Calculated properties

Ni3AgN (Pm-3m), +3% biaxial strain in the (001) plane by LDA (VWN) -> net magnetic moment μ 0.00 μ_B/atom
Cu₂PdTi (#123) by r2SCAN+rVV10 -> net magnetic moment μ 0.40 μ_B/atom
O₄V₂Zr (#74), lattice fixed to that of TiV₂O₄ by PBEsol -> net magnetic moment μ 0.00 μ_B/atom
MoPt2S6 (C2/m) by PBEsol+SOC -> net magnetic moment μ 0.20 μ_B/atom
RhSbV (#216), 7.5 GPa by PBEsol -> net magnetic moment μ 0.33 μ_B/atom
AgCl₆Fr₂Mo (#225), lattice fixed to that of Fr₂MoAgBr₆ by WC -> net magnetic moment μ 0.30 μ_B/atom
CGaMn₃ (#221) by PBEsol -> net magnetic moment μ 0.77 μ_B/atom; vs experiment: saturation moment per atom 0.852 μB (cubic perovskite, ferromagnetic cubic phase)
B₄Mn₃ (#71) by PBEsol -> net magnetic moment μ 0.65 μ_B/atom
CoC2N2S2 (C2/m), at 0.5 GPa by rVV10 -> net magnetic moment μ 0.14 μ_B/atom
Cd2MnTe3 (P63mc) by HISS (remark: not the ground state) -> net magnetic moment μ 0.83 μ_B/atom
AgMnInS3 (P1), +2% biaxial strain in the (001) plane by N12 -> net magnetic moment μ 0.00 μ_B/atom
CoMn₇ (#225) by BLYP (remark: doubtful) -> net magnetic moment μ 0.00 μ_B/atom